Ga7AlAs8 (space group R3), Si substituting for Ga (site 3 of 3), 1 in 14 by r2SCAN meta-GGA → a 9.875 Å, lattice constant c 11.93 Å, ⟨d⟩ from the doped site to its 4 NNs 2.465 Å, volume change per atom -0.525 %
AsBr₆Cs₂Na (space group Fm3̄m) by r2SCAN meta-GGA → a 11.12 Å
BaP₂Pd₈ (space group C2/m) by r2SCAN meta-GGA → a 11.94 Å, lattice parameter b 4.072 Å, lattice constant c 9.631 Å
MgCd3Zn2O6 (space group Cm), Ga substituting for Cd (site 1 of 3), 1 in 6 by r2SCAN meta-GGA → a 17.64 Å, lattice parameter b 3.384 Å, lattice constant c 5.463 Å, ⟨d⟩ from the doped site to its 4 NNs 1.886 Å, volume change per atom -1.573 %